First-principles data

- Ag₄TeO₅ (I4/m): GW (G0W0@HSE06) theoretical band gap 1.3 eV
- NiCo5S8 (F-43m): hybrid DFT (HSE06) theoretical band gap 0.3 eV
- BaAgP (P6₃/mmc): GW (G0W0@r2SCAN) theoretical band gap 0.9 eV
- MgVO3 (P-1): hybrid DFT (HSE06) theoretical band gap 3.0 eV